## In2Sc3P3N2 (C2/m)
SOGGA results
remark: doubtful: it includes the strain energy of another functional's geometry
In2Sc3N5–In2Sc3P5 mixing energy (C2/m endmembers as reference): 156.1 meV atom⁻¹